Computed values

PW6B95-D3(BJ)//ωB97X-D3(BJ) gives the pre-reactive complex for the oxidative addition reaction RhCl(CO)₂ + H₂O → RhH(OH)Cl(CO)₂ in the gas phase (S = 0) (remark: not checked against measurements) an enthalpy at 298 K with respect to the infinitely separated reactants of -101.3 kJ mol⁻¹.